First-principles data

| formula | space group | case | measured | theory | remark | result |
|---|---|---|---|---|---|---|
| ZrCaO2I2 | P4mm, no. 99 | at 1 GPa | - | MACE-MPA-0+D3(BJ) (machine-learned potential) | - | volume 21.3 Å³ per atom |
| Rb2Ge2Cl3Br3 | P-4m2, no. 115 | - | - | SevenNet-l3i5 (machine-learned potential) | - | formation energy from the elements -1.24 eV/atom |
| Ni2CuAl3 | P4mm | - | - | MACE-MPA-0 (machine-learned potential) | - | volume 12.6 Å³ per atom |
| TaBaO3 | Pm-3m, no. 221 | - | - | MACE-MPA-0 (machine-learned potential) | - | volume 14.1 Å³ per atom |
| TiHfSrBaO6 | Pmmm, no. 47 | -1% uniaxial strain along [001] | - | PBE+U | - | E_strain 1.097 meV/atom; axial stress under uniaxial loading (tensile positive) -2.588 GPa |
| alpha-silicon nitride | P31c, no. 159 | - | Si3N4 (amorphous): electron mass 0.5 m_e (film, approximate value) | GGA-PBEsol | - | m_e* 0.69 mₑ |
| NbTiCaBaO6 | P4mm, no. 99 | - | - | LAK | - | Fermi-level density of states 0.228 states/eV per atom |
| Sn2SSe3 | C2/m, no. 12 | -1% biaxial strain in the (100) plane | - | PBE+D3(BJ) | - | a-axis lattice constant 24.97 Å; b-axis length 3.763 Å; unit cell dimension c 6.508 Å; density ρ 5.695 g/cc; ⟨d_NN⟩ 2.670 Å; min. Se–1NN distance 2.704 Å |
| AlCuNb2 | Pmmm, no. 47 | - | - | LAK | doubtful | Fermi velocity averaged over the Fermi surface 3.821 10⁵ m/s |
| TaCrN2 | P-6 | - | - | GGA-PBEsol | - | calculated energy gap 0.00 eV |
| HfZr2O6 | P-3m1, no. 164 | at 10 GPa | - | GGA-PBE | - | m_e* 0.86 mₑ |
| LuCsCl4 | R-3m, no. 166 | - | - | SevenNet-l3i5 (machine-learned potential) | - | VRH shear modulus G 7.35 GPa; Hill Young's modulus E_H 19.85 GPa; second-order elastic constant C11 35.04 GPa; second-order elastic constant C12 28.19 GPa; second-order elastic constant C13 12.97 GPa; second-order elastic constant C33 27.62 GPa |